Calculated properties

bare GaN(10-10) following fluorine adsorption, 12.2 × 10¹⁴ cm⁻² F added, 0.99 nm² supercell | r2SCAN+rVV10 (remark: a rebuilt layer, which a real surface needn't reach) | vacuum-level shift ΔE_vac from the unmodified surface, with the slab-interior potential as reference 1.93 eV
4H-SiC (space group P63mc, no. 186), O replacing C next to a Si vacancy, 4H polytype, charge +1, spin 3/2, on the hexagonal site of C and the quasi-cubic site of Si, about Cs symmetry, nucleus: O with 3 Si at 1.84 Å, part of the defect, 3.52 Å from the atom with the most spin | r2SCAN on HSE06 geometries (remark: a state with opposed spins is lower; not HSE06's ground state) | ¹⁷O quadrupolar coupling constant C_Q 6.25 MHz | Voronoi spin population of the atom 0.021 electrons
methylated amorphous SiO2 with 2.8 Si-CH3/nm² and 1.4 OH/nm² (model of SiOCH), ethanethiol adsorbed, surface cell area 1.45 nm² | ωB97M-V//r2SCAN+rVV10 (remark: not checked against measurements; one patch of a glass that a learned potential made; the slab may have a lower form) | adsorption energy of the intact molecule, negative when bound -0.63 eV
underdense amorphous InGaZnO4 of density 5.53 g/cm³, In atom (bonded to 6 O; to 5 O without the defect; 2.69 Å from the defect) at interstitial H (charge -1; as a hydroxyl; nearest metals In at 2.5 Å, In at 2.7 Å, Ga at 2.9 Å, In at 3.0 Å and Ga at 3.0 Å) | HSE06 on r2SCAN geometries (remark: such values missed their lab check, which had only other elements; a learned potential made the glass; it may ionize in a larger cell; metals trap two of the electrons, and in HSE06 such forms are almost never as stable as charge +1) | ¹¹⁵In quadrupole coupling C_Q (eQV_zz/h) -332 MHz
H-terminated Si(100)-(2×1) (one H per dimer atom), surface Si atom (bonded to H and 2 Si, and to C of the adsorbate; 0.1 Å above the adsorbate-free surface's top heavy atom; one of 2 alike) beside reacted CO (inserted into a surface Si-Si bond), adsorbed at a surface density of 0.85 × 10¹⁴ per cm² | r2SCAN ΔSCF on r2SCAN+rVV10 geometries (remark: other products may be lower) | Si 2p3/2 core-level binding energy (CLBE, from the surface's pre-adsorption vacuum level, aligned to one measured peak) 104.16 eV | binding energy offset of the silicon 2p3/2 photoemission peak from the substrate's own peak 0.31 eV | Si 2p3/2 BE shift from the substrate line (initial-state part only) -0.07 eV | Si 2p3/2 final-state shift vs. the substrate line 0.38 eV
thermal ALD of Mo3Si on Si-terminated Mo3Si(110) from MoCl5, then Si2H6, doses: 10 Pa for 2 s then 100 Pa for 10 s, with 5 s purges | a mean-field microkinetic model on rev-vdW-DF2 (worse than guessing on published processes) (remark: this model missed its lab check; some by-products' volatility is assumed; etching; that may be false, as this functional puts deposition too far uphill; the amount may depend on the film's assumed reach) | net Mo loading per cycle at T = 400 °C -3.4 atoms/nm² | net Si loading per cycle at T = 400 °C -1.1 atoms/nm²
clean (100) surface of TiN, tricarbonyl(trimethylenemethane)ruthenium adsorbed on a full inhibitor layer of HCOOH (bound by HCOOH → CHO2* + ½ H2; 5.6 per nm²), cell footprint 1.78 nm², gas pressure set to 10 Pa | transition-state theory on optB88-vdW//r2SCAN+rVV10 (remark: not checked against measurements; with estimated vibrations) | base-10 logarithm of the equilibrium fractional coverage of the intact adsorbate at 250 °C, without reactions -8.1
Ru(0001) with one hcp-bound O atom per four top-layer Ru atoms (2×2 periodicity), O atom (bonded to 2 O) of intact adsorbed O3, adsorbed at a surface density of 0.99 × 10¹⁴ per cm² | r2SCAN on r2SCAN+rVV10 geometries (remark: at best metastable, as a reacted form is lower) | Bader effective charge of oxygen in the ground state 0.01 e | Bader charge on core-ionised O, counting the hole's positive charge -0.04 e | increase in the adsorbate's Bader electron population with the core hole (an overestimate of the charge transfer) 0.92
CoSi2 (space group Fm-3m, no. 225), freestanding 1.24 nm thick membrane with (100) surface orientation, made, 9 atomic layers thick, Si-terminated top and bottom, top side covered with 7.1 ordered H adatoms per nm², current in the [001] direction at 300 K | r2SCAN (remark: not checked against measurements) | ballistic-limit G/W (chemical potential shift Δμ = -0.2 eV) 12.3 G₀/nm | ballistic-limit G/W (chemical potential shift Δμ = -0.1 eV) 12.4 G₀/nm | ballistic-limit G/W (chemical potential shift Δμ = +0.1 eV) 11.6 G₀/nm | ballistic-limit G/W (chemical potential shift Δμ = +0.2 eV) 10.9 G₀/nm
gas-phase dissociative electron attachment e⁻ + HfF2(NMe2) → HfF(NMe2) + F⁻ | ωB97M-V//ωB97X-D3(BJ) (remark: not checked against measurements) | thermochemical threshold at 0 K 3.35 eV
NbAs (space group I41md, no. 109), glide by [010] on the (001) slip plane, slip between atomic layers separated by 1.97 Å | PBEsol on r2SCAN geometries (remark: not checked against measurements) | γ_us (normal relaxation only) 1831 mJ/m²
gaseous IrO(OH)2⁻, singlet, anion of: dihydroxooxoiridium | B2GP-PLYP-D3(BJ)//ωB97X-D3(BJ) (remark: a ground state's spin is unsure) | singlet–triplet electronic energy gap (E_T − E_S) 0.16 eV
V–Tc pair (neutral atoms, isolated), lowest electronic state found, classical scattering, repulsive part of the potential, vs. center-of-mass energy | scalar-relativistic ωB97M-V (remark: not checked against measurements) | momentum transfer cross-section σ_mt at a collision energy of 100 eV 3.49 Å² | momentum transfer cross-section σ_mt at a collision energy of 300 eV 2.32 Å² | momentum transfer cross-section σ_mt at a collision energy of 1000 eV 1.34 Å² | momentum transfer cross-section σ_mt at a collision energy of 3000 eV 0.688 Å²
monoclinic P21/c phase of HfO2 with 1.56% of the O atoms removed for charge compensation and 6.25% of the cations replaced by Y, layer by layer, in adjacent cation planes normal to the b axis of the ferroelectric phase, σ = 0, Hf30Y2O63 supercell | r2SCAN | shortest pseudocubic lattice parameter 5.137 Å | intermediate pseudocubic lattice constant 5.195 Å | largest of the three pseudocubic cell lengths 5.310 Å
O-deficient orthorhombic Pca2_1 Hf0.5Zr0.5O2 with uncompensated vacancies on 3.12% of the O sites, (111) layer strained biaxially by -2%, random alloy modelled by a single Hf16Zr16O62 SQS, no domain walls, long axis as 1 and polarization direction as 3, fluorite taken as the nonpolar reference | r2SCAN+rVV10 (remark: not checked against measurements) | effective d33 of a film clamped by its substrate, along the film normal -3.81 pm/V
the gas-phase reaction NH2I → NHI + H | a collision-limit estimate on ωB97M-V//PBE0-D3(BJ) (remark: not checked against measurements) | maximum possible log10 k∞ at 200 °C, k∞ in s⁻¹ -27.5 | maximum possible log10 k∞ at 300 °C, k∞ in s⁻¹ -19.8 | maximum possible log10 k∞ at 400 °C, k∞ in s⁻¹ -14.3